Within PBEsol+D3(BJ), BeCu2SnSe3S (space group P1) (remark: doubtful: it includes the strain energy of another functional's geometry) is found to have a ΔH_mix relative to BeCu2SnSe4 (I-4) and BeCu2SnS4 (I-4) of 1.922 meV per atom.